## Cs₂ZnTiSe₄ (space group Fddd)
r2SCAN+rVV10 results
hole mass (along a): 1.0 m_e
hole mass (along b): 1.3 m_e

## Zr₄Cu₂O (space group Fd3̄m)
r²SCAN results
volume: 16.5 Å³ per atom

## Ba₆As₃S (space group P2₁/c)
r2SCAN+rVV10 results
volume: 39.1 Å³ per atom

## NbCuSn (space group Pnma)
r²SCAN results
electrons per atom (filled shells, Sn 5p): 3.0
band centre from the Fermi level (filled shells, Sn 5p): -3.82 eV

## ZrFe₆Ge₄ (space group R3̄m)
r²SCAN results
states at the Fermi level per eV per atom of its element (Zr 4d): 0.43
states at the Fermi level per eV per atom of its element (Fe 3d): 0.46
states at the Fermi level per eV per atom of its element (Ge 4s): 0.016
states at the Fermi level per eV per atom of its element (Ge 4p): 0.098

## Fr₃NaCl₄ (space group Amm2)
r2SCAN + spin-orbit coupling results
valence spin splitting: 27 meV
valence spin splitting coefficient α: 0.11 eV Å
conduction spin splitting: 0.00 meV
conduction spin splitting coefficient α: 0.06 eV Å

## NaVBr₄ (space group P1̄)
r2SCAN+U+rVV10 results
electron mass within layers: 8.0 m_e
electron density of states mass: 6.5 m_e
effective density of conduction states at 300 K: 4.2e+20 per cm³
distance to the next conduction band of its spin: 0.98 eV
distance to the conduction bottom of the other spin: 1.30 eV
hole mass: 3.0 m_e

## HfPd₆Cu (space group P4/mmm)
r²SCAN results
wavelength (dip in reflectance): 690 nm
reflectance (dip in reflectance): 47 %